Computed values

crystal	symmetry	case	functional	remark	result
Mg$_2$O$_5$Zn$_3$	R$\bar{3}$m, #166	+2% uniaxial deformation along [11$\bar{2}$0], cell otherwise fixed	DFT (PBE)	-	mean distance to the nearest neighbour 2.146 Å; shortest distance from Mg to its first shell of neighbours 2.126 Å; longest distance from Mg to its first shell of neighbours 2.165 Å
CuLiSb$_6$Zr$_4$	I$\bar{4}$2m, #121	-3% uniaxial deformation along [110], cell otherwise fixed	DFT (PBEsol)	-	mean distance to the nearest neighbour 2.829 Å; shortest distance from Li to its first shell of neighbours 2.725 Å; longest distance from Li to its first shell of neighbours 3.033 Å
Cd$_{13}$Fe	C2/m, #12	+3% uniaxial deformation along [010], cell otherwise fixed	DFT (PBEsol)	-	mean distance to the nearest neighbour 2.877 Å; shortest distance from Cd to its first shell of neighbours 2.861 Å; longest distance from Cd to its first shell of neighbours 3.647 Å
As$_2$GaIn	C2/m, #12	with the lattice vectors of GaInSb$_2$	DFT (PBE)	-	mean distance to the nearest neighbour 2.868 Å; mean distance from the As site to its 8 nearest neighbours 3.144 Å
SeTeW	-	freestanding sheet	DFT-LDA	-	mean distance to the nearest neighbour 2.582 Å; height between the outermost atoms 3.481 Å; lattice constant a 3.365 Å; mean distance from the W site to its 6 nearest neighbours 2.610 Å
CoMo$_2$	I4/mcm, #140	with the lattice vectors of Ta$_2$Co	DFT (PBEsol)	-	mean distance to the nearest neighbour 2.551 Å; mean distance from the Mo site to its 15 nearest neighbours 2.953 Å
AsGaInN	R3m, #160	+2% uniaxial deformation along [0001], cell otherwise fixed	DFT (PBE)	-	mean distance to the nearest neighbour 2.170 Å; shortest distance from Ga to its first shell of neighbours 1.977 Å; longest distance from Ga to its first shell of neighbours 1.977 Å
IrNiPt$_2$Si$_4$	Pm, #6	+3% uniaxial deformation along [001], cell otherwise fixed	DFT (PBE)	-	mean distance to the nearest neighbour 2.416 Å; shortest distance from Ni to its first shell of neighbours 2.395 Å; longest distance from Ni to its first shell of neighbours 2.995 Å
AuInAsBr	P3m1	on the lattice of AuInAsI	PBE+D3(BJ)	-	mean distance to the nearest neighbour 2.622 Å; mean distance from the Br site to its 3 nearest neighbours 2.907 Å
MoSSe	-	freestanding sheet	DFT (PBE)	-	mean distance to the nearest neighbour 2.471 Å; height between the outermost atoms 3.335 Å; lattice constant a 3.217 Å; mean distance from the Mo site to its 6 nearest neighbours 2.498 Å
C$_2$Mo$_3$N$_2$Zr	P$\bar{3}$m1, #164	under biaxial strain of +3% in the (11$\bar{2}$0) plane, other dimensions fixed	r2SCAN meta-GGA	-	mean distance to the nearest neighbour 2.217 Å; shortest distance from C to its first shell of neighbours 2.169 Å; longest distance from C to its first shell of neighbours 2.454 Å
ClNa	Fm$\bar{3}$m, #225	with the lattice vectors of NaBr	DFT (PBE)	-	mean distance to the nearest neighbour 3.018 Å; mean distance from the Cl site to its 6 nearest neighbours 3.018 Å
Ni$_3$Zn	Pm$\bar{3}$m, #221	with the lattice vectors of Ni$_3$Si	DFT (PBEsol)	-	mean distance to the nearest neighbour 2.447 Å; mean distance from the Zn site to its 12 nearest neighbours 2.447 Å
Mo$_2$S$_3$Se	P3m1, #156	with the lattice vectors of Nb$_2$S$_3$Se	rev-vdW-DF2	-	mean distance to the nearest neighbour 2.471 Å; mean distance from the Mo site to its 6 nearest neighbours 2.480 Å
PtS$_8$SnZr$_2$	-	freestanding sheet	DFT-LDA	-	mean distance to the nearest neighbour 2.438 Å; height between the outermost atoms 2.986 Å; lattice constant a 7.137 Å; lattice constant b 12.21 Å; mean distance from the S site to its 3 nearest neighbours 2.505 Å
Bi$_3$SbY$_4$	Pm$\bar{3}$m, #221	shear strain of +4.5% between the [110] and [001] directions	DFT (PBE)	-	mean distance to the nearest neighbour 3.148 Å; shortest distance from Bi to its first shell of neighbours 3.148 Å; longest distance from Bi to its first shell of neighbours 3.148 Å
AlAs$_3$GaIn	P3m1, #156	with the lattice vectors of InGaAlSb$_3$	DFT (PBEsol)	-	mean distance to the nearest neighbour 2.659 Å; mean distance from the As site to its 4 nearest neighbours 2.712 Å
PtSn$_2$	Fm$\bar{3}$m, #225	with the lattice vectors of PtGa$_2$	DFT (PBE)	-	mean distance to the nearest neighbour 2.602 Å; mean distance from the Sn site to its 4 nearest neighbours 2.602 Å
Hf$_3$O$_8$Zr	P$\bar{4}$2m, #111	under biaxial strain of -3.6% in the (001) plane, other dimensions fixed	DFT (PBEsol)	-	mean distance to the nearest neighbour 2.028 Å; shortest distance from Zr to its first shell of neighbours 2.048 Å; longest distance from Zr to its first shell of neighbours 2.048 Å
zircon-type HfO$_4$Si	-	shear strain of +4.5% between the [110] and [001] directions	DFT (PBEsol)	-	mean distance to the nearest neighbour 1.706 Å; shortest distance from Hf to its first shell of neighbours 2.086 Å; longest distance from Hf to its first shell of neighbours 2.280 Å
Zr3SnS8	-	sheet	DFT (PBEsol)	-	mean distance to the nearest neighbour 2.555 Å; height between the outermost atoms 2.932 Å; lattice constant a 7.282 Å; mean distance from the Zr site to its 6 nearest neighbours 2.555 Å
CdInGaS4	P222	on the lattice of CdInGaSe4	r2SCAN meta-GGA	-	mean distance to the nearest neighbour 2.411 Å; mean distance from the S site to its 3 nearest neighbours 2.503 Å
CCr$_2$O	R$\bar{3}$m, #166	with the lattice vectors of V$_2$CO	DFT-LDA	-	mean distance to the nearest neighbour 2.007 Å; mean distance from the Cr site to its 6 nearest neighbours 2.071 Å
AlGaInP$_3$	P3m1, #156	with the lattice vectors of InGaAlAs$_3$	DFT (PBEsol)	-	mean distance to the nearest neighbour 2.475 Å; mean distance from the P site to its 4 nearest neighbours 2.518 Å
B$_7$CCrV	Pm, #6	under biaxial strain of +2.25% in the (001) plane, other dimensions fixed	DFT (PBEsol)	-	mean distance to the nearest neighbour 1.798 Å; shortest distance from C to its first shell of neighbours 1.690 Å; longest distance from C to its first shell of neighbours 1.818 Å
AsSe$_3$Tl$_3$	R3m, #160	under biaxial strain of +2% in the (10$\bar{1}$0) plane, other dimensions fixed	DFT (PBE)	-	mean distance to the nearest neighbour 2.750 Å; shortest distance from Se to its first shell of neighbours 2.431 Å; longest distance from Se to its first shell of neighbours 2.434 Å
YMg	Pm-3m	on the lattice of YZn	DFT (PBEsol)	-	mean distance to the nearest neighbour 3.046 Å; mean distance from the Mg site to its 8 nearest neighbours 3.046 Å
As$_3$GaIn$_2$	Imm2, #44	with the lattice vectors of In$_2$GaP$_3$	DFT (PBEsol)	-	mean distance to the nearest neighbour 2.424 Å; mean distance from the As site to its 4 nearest neighbours 2.483 Å
B$_2$La	P6/mmm, #191	under biaxial strain of +3% in the (11$\bar{2}$0) plane, other dimensions fixed	DFT (PBEsol)	-	mean distance to the nearest neighbour 2.221 Å; shortest distance from B to its first shell of neighbours 1.875 Å; longest distance from B to its first shell of neighbours 2.041 Å
Ta3W2Pt5	P4/mmm	-2.25% biaxial strain in the (001) plane, other dimensions held	DFT (PBEsol)	-	mean distance to the nearest neighbour 2.697 Å; shortest distance from Pt to its first shell of neighbours 2.697 Å; longest distance from Pt to its first shell of neighbours 2.817 Å
O$_2$V	Pmc2$_1$, #26	under biaxial strain of +4.5% in the (001) plane, other dimensions fixed	DFT (PBE)	not the ground state	mean distance to the nearest neighbour 1.843 Å; shortest distance from V to its first shell of neighbours 1.778 Å; longest distance from V to its first shell of neighbours 2.125 Å
GeO$_4$Ti	Cmmm, #65	with the lattice vectors of GeSiO$_4$	DFT (PBEsol)	-	mean distance to the nearest neighbour 1.825 Å; mean distance from the Ti site to its 6 nearest neighbours 1.866 Å